Task: estimate the PBE result for sphalerite (zinc monosulfide) (remark: doubtful).
Answer: average electron effective mass 0.17 m₀
Experimentally, it has an electron mass of 0.34 m_e (zincblende, average mass at zone centre).

Q: What does GFN1-xTB (tight binding) give for trigonal GeSi$_{5}$C$_{6}$ (P3m1) (at the lattice parameters of SnSi$_{5}$C$_{6}$)?
A: The average electron effective mass is 0.65 m₀.

Task: estimate the LDA result for hexagonal MoSeTe (P6$_{3}$mc).
Answer: average electron effective mass 0.49 m₀

Q: What does PBE give for cubic LaBaAlTiO$_{6}$ (F$\bar{4}$3m) (at the lattice parameters of LaPbAlTiO$_{6}$) (remark: doubtful)?
A: The average electron effective mass is 1.63 m₀.

Task: estimate the LDA result for trigonal W$_{2}$Se$_{3}$Te (P3m1) (at a pressure of 2 GPa).
Answer: average electron effective mass 0.44 m₀

Task: estimate the PBE result for rhombohedral Pb$_{2}$HfZrO$_{6}$ (R3m) (under biaxial strain of +2.4% in the (11$\bar{2}$0) plane, other dimensions fixed).
Answer: average electron effective mass 0.40 m₀

Task: estimate the PBE result for Mg2SnSiO6 (R3).
Answer: average electron effective mass 0.36 m₀

Q: What does PBEsol give for monoclinic GaAl$_{3}$O$_{6}$ (Cm)?
A: The average electron effective mass is 0.36 m₀.

Q: What does WC give for wurtzite cadmium(II) telluride (P6$_{3}$mc)?
A: The average electron effective mass is 0.06 m₀.
As measured, CdTe (zincblende, F-43m) has an electron mass of 0.1 m_e.

Task: estimate the rev-vdW-DF2 result for PbCdSSe (P63mc).
Answer: average electron effective mass 0.29 m₀

Q: What does PBE+D3(BJ) give for As4P3Cl3 (Pc) (+2.25% biaxial strain in the (001) plane, other dimensions held)?
A: The average electron effective mass is 0.53 m₀.

Task: estimate the GLLB-SC result for hexagonal aluminium nitride (P6$_{3}$/mmc).
Answer: average electron effective mass 0.34 m₀

Task: estimate the PBE result for orthorhombic InGa$_{4}$N$_{5}$ (Imm2).
Answer: average electron effective mass 0.10 m₀

Task: estimate the MS2 result for anti-CdCl2-type Cs2O (R-3m) (-2.4% biaxial strain in the (0001) plane).
Answer: average electron effective mass 0.41 m₀

Task: estimate the PBEsol result for hexagonal Bi$_{2}$GaInS$_{6}$ (P$\bar{6}$m2) (uniaxial strain ∥ [0001]: +3%).
Answer: average electron effective mass 0.46 m₀

Task: estimate the LDA result for orthorhombic SnGeSe$_{2}$ (Pmc2$_{1}$).
Answer: average electron effective mass 0.25 m₀

Q: What does PBE give for rhombohedral zinc metasilicate (R32)?
A: The average electron effective mass is 0.32 m₀.

Q: What does LDA give for monoclinic SnGe$_{3}$SSe$_{3}$ (Pm)?
A: The average electron effective mass is 0.18 m₀.

Q: What does PBE give for SnGe5N8 (R-3m) (+1% uniaxial strain along [1-100])?
A: The average electron effective mass is 0.15 m₀.

Q: What does LDA give for a freestanding sheet of Ge$_{2}$TeSe (uniaxially strained by +2% along a shortest lattice vector)?
A: The average electron effective mass is 0.12 m₀.

Q: What does mBJ give for orthorhombic Ge$_{2}$ZrHfO$_{6}$ (Pmm2)?
A: The average electron effective mass is 0.52 m₀.

Task: estimate the r²SCAN+D3(BJ) result for beta-trigermanium tetranitride (P6$_{3}$/m) (under biaxial strain of +2% in the (0001) plane, other dimensions fixed).
Answer: average electron effective mass 0.23 m₀

Task: estimate the r2SCAN result for hexagonal Ga$_{2}$SeS (P6$_{3}$mc) (-0.75% isotropic strain within the (0001) plane).
Answer: average electron effective mass 0.46 m₀

Q: What does LAK give for Ge5Si3 (R3m)?
A: The average electron effective mass is 0.19 m₀.

Task: estimate the r²SCAN+rVV10 result for LaScTa2S8 (Cm) (remark: doubtful).
Answer: average electron effective mass 0.57 m₀

Task: estimate the PBE result for Mg3HgS2Se2 (Cm).
Answer: average electron effective mass 0.16 m₀

Task: estimate the PBE result for monoclinic LaSc$_{5}$Al$_{2}$O$_{12}$ (Cm).
Answer: average electron effective mass 3.45 m₀

Q: What does PBEsol give for orthorhombic SbTaO$_{4}$ (Pmn2$_{1}$) (remark: doubtful)?
A: The average electron effective mass is 1.91 m₀.

Q: What does AM05+U give for orthorhombic BaSrHfTiO$_{6}$ (Pmmm)?
A: The average electron effective mass is 0.64 m₀.

Task: estimate the GLLB-SC result for willemite-II Si3N4 (I-43d) (-4.5% biaxial strain in the (110) plane, other dimensions held).
Answer: average electron effective mass 0.62 m₀
When Si3N4 (amorphous) is measured, the electron mass is 0.5 m_e (film, approximate value).

Q: What does PBEsol give for cubic sodium bromide (Pm$\bar{3}$m)?
A: The average electron effective mass is 0.29 m₀.

Task: estimate the PBE+D3(BJ) result for W3MoS4Se4 (Cm) (-0.8% biaxial strain in the (100) plane) (remark: doubtful).
Answer: average electron effective mass 0.51 m₀